Computed values

We ran DFT (r2SCAN) on intermetallic SrRhPt2Ga4 (R-3m) and found that its width of the energy range where the principal components of Re ε differ in sign is 0.00 eV and its average interband ε₂ between 800 and 2500 nm is 26.

When the rubidium magnesium iron bromide RbMgFe2Br8 (P1) is calculated with r2SCAN+U+rVV10, the spin splitting between the valence band edges is 0.60 eV and the energy separation between the spin-up and spin-down conduction band minima is 2.05 eV.

When Tm4O4(BO3)Cl (P21/c) is calculated with r2SCAN shifted to the HSE06 gap (remark: 4f levels left out), the absorption threshold for vertical transitions at α = 1 μm⁻¹ is 6.63 eV, the calculated absorption edge offset above Eg is 0.09 eV, the absorption threshold for vertical transitions at α = 10 μm⁻¹ is 7.16 eV, the optical absorption coefficient for vertical transitions at a wavelength of 589 nm is 0.00 per μm and the theoretical maximum power conversion efficiency of a 0.5 μm thick solar cell from direct absorption is 0.0 %.

When intermetallic La2Ni9Ga (Cmmm) is calculated with DFT (r2SCAN), the electric field gradient Vzz at La is 7.34 ×10²¹ V/m², the asymmetry parameter of the electric field gradient at La is 0.09, the abs(CQ) for La is 36.6 MHz, the highest La NQR frequency is 7.83 MHz, the electric field gradient Vzz at Ga is 7.34 ×10²¹ V/m² and the asymmetry parameter of the electric field gradient at Ga is 0.73.

When Ba2CaS2I2 (I4/mmm) is calculated with r2SCAN+rVV10 shifted to the HSE06 gap, the no(589 nm) is 2.14 and the refractive index nc at 589 nm is 2.15.

We ran DFT (r2SCAN) on intermetallic Ti4Ru3Ga (P4/mmm) and found that its unscreened Drude plasma energy is 2.80 eV, its lowest of the three principal unscreened plasma energies is 2.28 eV, its lowest plasmon energy is 13.76 eV, its solar absorptance at zero transmittance is 43 %, its visible light transmittance of a 10 nm film is 13 % and its width of the energy range where the principal components of Re ε differ in sign is 0.00 eV.

When C11H13BrO3 (C2) is calculated with r2SCAN+rVV10, the C 2p PDOS per atom integrated over occupied states is 2.8, the centroid of the occupied C 2p PDOS (E_VBM = 0) is -4.61 eV, the H 1s PDOS per atom integrated over occupied states is 0.7, the centroid of the occupied H 1s PDOS (E_VBM = 0) is -5.18 eV, the O 2p PDOS per atom integrated over occupied states is 4.5 and the centroid of the occupied O 2p PDOS (E_VBM = 0) is -3.72 eV.

When GdSc(BO3)2 (R-3) is calculated with r2SCAN shifted to the HSE06 gap, the static index of refraction (electronic only) is 1.79, the ε_inf is 3.20, the 589 nm refractive index is 1.81, the long-wavelength birefringence is 0.057, the birefringence at 589 nm is 0.059 and the V-number is 58.

When ordered Sr0.5Ca0.5Cu2Ge (P-6m2) is calculated with DFT (r2SCAN), the enthalpy of formation is -0.3 eV atom⁻¹.

We ran r2SCAN+rVV10 on the rubidium zinc scandium selenide RbZnScSe3 (Cmcm) and found that its energy above hull (E_hull) is 0.0 meV/atom, its cohesive energy of the solid is 4.01 eV atom⁻¹ and its volumetric mass density is 4.61 g/cm^3.

We ran DFT (r2SCAN) on intermetallic Sr3Pd4Ga2 (C2/m) and found that its average Bader charge of Sr is 1.34 e, its average Bader charge of Pd is -0.99 e and its average Bader charge of Ga is -0.03 e.

When Rb2MnSnBr6 (Fm-3m) is calculated with r2SCAN+U+rVV10, the magnitude of the Mn spin magnetic moment with spin-orbit coupling is 4.50 μ_B.